Calculated properties

| compound | system | functional | remark | result |
|---|---|---|---|---|
| AlN (000-1) surface, H-covered | reaction Zn(C2H5)2(g) + H* → ZnC2H5* + C2H6(g) (exchange with a surface group; the molecule's C atom bonds to the surface group's H atom, and the rest of the molecule stays on the surface) at a surface N atom, H on three top atoms in four, 1.00 nm² cell | r²SCAN+rVV10 | its k-points omit Γ, so the gap may be too wide | energy of the slab's highest occupied state with respect to vacuum prior to reaction -4.26 eV; slab ε_LUMO referenced to the vacuum level (before reaction) -0.69 eV; position of the slab's highest filled level on the vacuum scale following the reaction and release of any volatile product -4.72 eV |
| gas-phase dissociation BCl2(hfac)⁻ → BCl2⁻ + hfac | hfac: hexafluoroacetylacetonato | ωB97M-V//ωB97X-D3(BJ) | not checked against measurements | dissociation energy at 0 K 7.16 eV |